MgHg2S3 [Cm], Imm2 order by r²SCAN0 (remark: doubtful: it includes the strain energy of another functional's geometry) → total-energy difference E − E(ordered Cc) 0.137 meV/atom
Hg$_{3}$SeTe$_{2}$ [Cm], Imm2 ordering by HSE06 (remark: doubtful: it includes the strain energy of another functional's geometry) → total-energy difference E − E(ordered Cc) -0.068 meV/atom
Cu$_{2}$SiS$_{3}$ [Cm] by r²SCAN0 (remark: doubtful: it includes the strain energy of another functional's geometry) → total-energy difference E − E(ordered Cc) 152.7 meV/atom
Mg$_{3}$S$_{2}$Se [Imm2] by PBEsol → total-energy difference E − E(ordered Cc) 0.238 meV/atom